Calculated properties

* change from six-coordinate octahedral [GeCl5(H2O)]⁻ to five-coordinate trigonal bipyramidal [GeCl5]⁻ in water (both spin singlets), equation balanced using liquid H2O: LC-ωPBE-D3(BJ)/SMD//B3LYP-D4 with no outer waters (remark: not checked against measurements) standard Gibbs energy change at 25 °C -17.5 kJ/mol
* rhombohedral LaAlO3 (R-3c), Ge on Al's site, charge +1, atom: O with 1 Ge at 1.89 Å, 1 Al at 1.94 Å and 4 La at 2.55 to 2.90 Å, 1.9 Å from the defect: HSE06 ΔSCF on r²SCAN geometries (remark: such values missed their lab check) core-level O 1s binding-energy shift (relative to the perfect crystal) 0.53 eV
* clean Cu(111) surface, surface Cu atom (bonded to 9 Cu, and to C of the adsorbate; 0.1 Å above the adsorbate-free surface's top heavy atom; one of 3 alike) beside intact adsorbed benzaldehyde, coverage = 1.14/nm2: r²SCAN+rVV10 shortest bond length Cu-Cu 2.49 Å, longest bond length Cu-Cu 2.66 Å, bond length Cu-C (to the adsorbate) 2.22 Å
* α-alumina, Zr replacing Al (ZrAl), defects of charge +1 at 1×10²⁰ cm⁻³, no scattering by free electrons or holes, mean over crystal directions: HSE06 (partly with r²SCAN force constants) + T-matrix and Boltzmann transport (remark: the same calculation in r2SCAN missed its lab check on dopants that give free carriers; the defect's scattering is probably a little low) lattice thermal conductivity at 300 K (with only the defect's force-constant change) 31.1 W/(m K)
* a-InGaZnO4 model prepared by cooling at 270 K/ps, O atom (bonded to 2 In and 2 Ga at 1.89 to 2.25 Å), defect-free, melt-quenched sample 2: LAK on r²SCAN geometries (remark: such values missed their lab check; a learned potential made the glass) quadrupole coupling C_Q of ¹⁷O 2.70 MHz
* amorphous indium gallium zinc oxide with an atomic ratio of In:Ga:Zn = 2:1:2, Zn atom (bonded to 4 O; 3.60 Å from the defect) at interstitial H (charge -1; as H on metal; nearest metals Zn at 1.5 Å, Zn at 1.9 Å, Zn at 2.3 Å, In at 2.7 Å and Zn at 3.3 Å): HSE06 on r²SCAN geometries (remark: such values missed their lab check; a learned potential made the glass; usually not the lowest form at this charge; includes a lasting rearrangement of the glass) quadrupole coupling C_Q of ⁶⁷Zn -23.4 MHz
* gaseous GeCl2(OH)2, name: dichlorodihydroxygermane: PBE0-D3(BJ)//ωB97X-D3(BJ) (remark: not checked against measurements) vertical ionization energy 11.46 eV, adiabatic ionization energy 10.95 eV, adiabatic electron affinity 1.38 eV, anion vertical detachment energy 3.40 eV
* ruthenium aluminide (Pm-3m), free-standing (110) nanofilm (thickness 1.05 nm), 5 atomic planes, ordered array of 7.9 N adatoms per nm² on the upper surface, at 300 K, current flow in the [001] direction: RPBE on rescaled r²SCAN geometries (remark: not checked against measurements; functionals differ widely on its moments) ballistic conductance per width (Fermi level shifted by -0.2 eV) 13.9 G₀/nm, ballistic conductance per width (Fermi level shifted by -0.1 eV) 12.1 G₀/nm, ballistic conductance per width (Fermi level shifted by +0.1 eV) 11.1 G₀/nm, ballistic conductance per width (Fermi level shifted by +0.2 eV) 9.78 G₀/nm
* gas-phase reaction AsCl2(SMe) → AsCl2 + SMe: a collision-limit estimate on r²SCAN-D4//PBE0-D3(BJ) (remark: not checked against measurements) log10 of an upper bound on the high-pressure rate constant in s⁻¹ (200 °C) -7.2, log10 of an upper bound on the high-pressure rate constant in s⁻¹ (300 °C) -2.7, log10 of an upper bound on the high-pressure rate constant in s⁻¹ (400 °C) 0.5
* interstitial O in non-crystalline In-Zn oxide of metal ratio In:Zn = 2:1, at a site where it rests at charge 0 as a peroxide ion, with O bonded to In at 2.22 Å, In at 2.25 Å, and O bonded to In at 2.22 Å, In at 2.31 Å, Zn at 2.40 Å, Fermi level at the conduction band minimum, against ½O2: HISS (remark: a learned potential made the glass; not checked against measurements, and a related check on crystals missed; a single hole may be bound too weakly; one site in one model) formation energy (charge -1) 0.07 eV
* cyclo[C(CH3)(Si)CHCHCHCH] adsorbed on Si-terminated PtSi(011) (axes b < a < c): rev-vdW-DF2 net Bader charge on the adsorbate -0.56 e, work function change on adsorption (one adsorbate per 1.58 nm²) -0.56 eV, highest harmonic wavenumber of the adsorbate 3107 cm-1
* freestanding HfO2 membrane with (011) faces and 8 cation layers, derived from the polar oIII polymorph (Pca2_1), polar c axis, coverage of 5 H2O per 37 Å² on each face: r²SCAN+rVV10 (remark: not checked against measurements) energy of the crystal that it was cut from relative to the bulk monoclinic (P21/c) phase 44.8 meV per cation
* gas-phase reaction AlBr3(NHMe2) → AlBr3 + HNMe2: r²SCAN-D4//PBE0-D3(BJ) (remark: this method missed its lab check) bond dissociation enthalpy at 298 K 173.3 kJ/mol
* zinc-blende boron nitride, vacancy-C pair (VB–CB), lowest formation energy configuration for each q: DD-r²SCAN (remark: not checked against measurements) transition level above valence band (-1/-2) 3.36 eV, pressure coefficient of the transition level's height above the valence band (-1/-2) 6 meV/GPa, pressure coefficient of the transition level's depth below the conduction band (-1/-2) -2 meV/GPa
* gas-phase dissociation RuMe4 → RuMe3 + CH3: B2GP-PLYP-D3(BJ)//ωB97X-D3(BJ) (remark: not checked against measurements) bond dissociation energy at 0 K 2.71 eV
* amorphous MoO3 with an OH density of 4.1 nm⁻², as a model of native Mo oxide, reaction O-H* + Si(nPr)(OMe)3 → O-Si(nPr)(OMe)2* + MeOH (Si(nPr)(OMe)3 = trimethoxy(propyl)silane), 1.46 nm² supercell: rev-vdW-DF2//r²SCAN+rVV10 (remark: r2SCAN+rVV10 missed its lab check on barriers; a lower path may exist; one patch of a glass that a learned potential made) activation barrier (from the adsorbed state) 0.98 eV, transition-state energy (relative to the separated reactants) 0.00 eV
* gas-phase dissociative ionization e⁻ + Hf(OiPr) → Hf + OiPr⁺ (rearranged) + 2 e⁻: ωB97M-V//ωB97X-D3(BJ) (remark: not checked against measurements; an atom's spin-orbit lowering may be too small) thermochemical threshold energy at 0 K 10.81 eV
* an extra Ir atom in hydrogenated amorphous silicon nitride (SiN:H) with 20% H, mean over cells' lowest sites: r2SCAN (remark: not checked against measurements; the glass is a bond-switching model) transition level above valence band (+1/-1) 1.64 eV
* a-SiO2 (4.1 OH/nm²), band of the C-C stretch of CH3 bonded to C (mixed with the wag of CH2 bonded to C and Si; one mode per cell) at the reacting site after the step O-H* + Si(nPr)(OMe)3 → O-Si(nPr)(OMe)2* + MeOH, cell area 1.5 nm²: PBEsol (remark: one small patch, and a learned potential made the glass; the product may have lower forms) mean length of the stretching bonds 1.521 Å
* dimethylaminosilane on a clean iridium (111) surface, coverage 0.98 per nm², reacted: split into SiC2H6N (on Ir) and 3 × H (on Ir), 3 Si-H bonds opened: r²SCAN+rVV10 nonlocal dispersion term of the adsorption energy -0.49 eV
* barium platinum phosphide BaPtP (P213), r2SCAN-optimized geometry: HSE06 product ρλ of resistivity and mean free path (constant mean free path) 61.1 ×10⁻¹⁶ Ω m²
* one W dopant at a first-layer Ti lattice site of the Ti(0001) slab: BEEF-vdW on rescaled rev-vdW-DF2 geometries (remark: the same calculation in rev-vdW-DF2 missed its lab check on pure metals; magnetic, but relaxed without spin) substitution energy (W taken from solid W, Ti returned to solid Ti) 0.65 eV
* bixbyite In2O3 (Ia-3), interstitial La, in the lowest form on its migration path: HSE06 (remark: not checked against measurements) relaxation volume (charge +3, Fermi level at the valence band top) 21.8 Å³, relaxation volume (charge +3, Fermi level at the conduction band bottom) 39.6 Å³
* free-electron attachment to vapor-phase GaF3(CO) releasing one fluorine atom and leaving GaF2(CO)⁻ as a loosely bound adduct of its fragments: ωB97M-V//ωB97X-D3(BJ) (remark: not checked against measurements) thermochemical threshold energy at 0 K 2.45 eV
* Ta substituting for Al at the Σ3 (112)[1-10] symmetric tilt grain boundary in CsCl-type NiAl, 2.49 solute atoms per nm²: PBEsol + Landauer transport (remark: the same calculation in r2SCAN missed its lab check on pure metals' clean boundaries; may not be converged) specific resistance added to the clean boundary's 0.375 fΩ m², specific resistance 0.656 fΩ m², mean electron reflection probability 40.8 %, Landauer conductance per area 0.6217 ×10¹⁵ S/m²
* indium gallium oxide (amorphous, 2 In per 1 Ga), In atom (bonded to 4 O at 2.07 to 2.12 Å), defect-free, melt-quenched sample 2: LAK on r²SCAN geometries (remark: such values missed their lab check, which had only other elements; a learned potential made the glass; the sign means little, as η is near 1) quadrupole coupling C_Q of ¹¹⁵In -169 MHz
* NH2/H-terminated Si(100)-(2×1) (one of each per dimer, all NH2 on the same side of the dimer row), band of the bend of SiH bonded to three Si (2 modes per cell) at the reacting site before the step N-H* + SiMe3(NMe2) → N-SiMe3* + HNMe2, cell area 1.2 nm²: rev-vdW-DF2 harmonic wavenumber (intensity-weighted mean) 591 cm-1
* a 5-atom Au cluster on bare TiN(100), lowest form found, unreacted with the surface: r²SCAN+rVV10 (remark: this method missed its lab check; a larger cell may hold a lower, longer shape) energy per atom relative to the bulk metal 0.71 eV, binding energy per atom against free atoms (positive if bound) 3.11 eV, energy to split into adsorbed clusters of 3 and 2 atoms 0.96 eV
* the gas-phase protolysis Rh(acac)(cod) + HCOOH → Rh(HCOO)(cod) + Hacac, Hacac: acetylacetone (enol), acac: acetylacetonate, cod: 1,5-cyclooctadiene: ωB97M-V//ωB97X-D3(BJ) (remark: this method missed its lab check on activation energies; the saddle lies below the separated products) activation enthalpy at 298 K (from separated reactants, singlet path) -14.6 kJ/mol
* wurtzite beryllium oxide, As interstitial (As(i)): DD-RSH-CAM (remark: the guest may have taken a host atom's site; this charge state isn't settled) distance from the As atom to its nearest neighbour, Be (charge -3) 1.99 Å
* ion-pair production in the gas phase (e + CH2FBr → CHFBr⁺ + H⁻ + e): PBE0-D3(BJ)//ωB97X-D3(BJ) (remark: not checked against measurements) thermochemical threshold energy at 0 K 11.84 eV
* monoclinic ZrO2 (P21/c), Cl on O's site, charge 0, spin 1/2, on the O site with 3 Zr at a mean 2.09 Å, about C1 symmetry, nucleus: Zr with 6 O at 2.10 to 2.27 Å and 1 Cl at 2.44 Å, with the most spin: PBEsol on HSE06 geometries (remark: hardly checked against measurements for such a metal; much of the isotropic part may be the PAW potential's error; the isotropic part is numerically unsure by about 3 MHz; the orbital term is left out, and may be large; the isotropic part lacks core polarization) isotropic ⁹¹Zr hyperfine coupling a 35.4 MHz